First-principles data

1. ordered CdS<sub>0.5</sub>Se<sub>0.5</sub> (space group R-3m, #166), I on the Se site, 1-in-7 replacement: PBE a 4.006 Å, lattice parameter c 19.66 Å, average nearest-neighbor distance at the 6-coordinate dopant site 3.079 Å, change in average atomic volume 2.382 %
2. AlGaPSb (space group R3m, #160), As on the P site, 1-in-7 replacement: PBEsol a 4.114 Å, lattice parameter c 20.25 Å, average nearest-neighbor distance at the 4-coordinate dopant site 2.520 Å, change in average atomic volume 0.825 %
3. D022 niobium trialuminide: PBEsol a 3.823 Å, lattice parameter c 8.567 Å, density ρ 4.611 g/cc, mean distance to the closest neighbouring atom 2.703 Å, shortest interatomic distance 2.703 Å; vs measured: a = 3.841, c = 8.609 Å (D0_22); NbAl3 (DO22, I4/mmm): density = 4.5 g/cm³ (approximate)
4. zinc-blende cadmium sulfide (space group F-43m, #216): PBEsol a 5.832 Å; vs measured: a = 5.82 Å (cubic, X-ray diffraction)
5. As<sub>7</sub>GaIn<sub>6</sub> (space group P1, #1): PBEsol a 4.262 Å, lattice parameter b 7.378 Å, lattice parameter c 12.79 Å
6. CdZnAs4 (space group F222): r2SCAN a 4.550 Å, lattice parameter b 10.84 Å, lattice parameter c 11.38 Å
7. GeO<sub>6</sub>Si<sub>2</sub> (space group C2, #5), Al on the Si site, 25% Al doping: PBE a 8.872 Å, lattice parameter b 5.114 Å, lattice parameter c 5.754 Å, average nearest-neighbor distance at the 4-coordinate dopant site 1.748 Å, change in average atomic volume 6.149 %
8. rhombohedral LaAlO3 (space group R-3c): PBE a 5.411 Å, lattice parameter c 13.19 Å, density ρ 6.373 g/cc, mean distance to the closest neighbouring atom 2.036 Å, shortest interatomic distance 1.922 Å; vs measured: a = 3.791 Å (perovskite, 298 K, pseudocubic), density = 6.532 g/cm³ (perovskite, from unit-cell volume)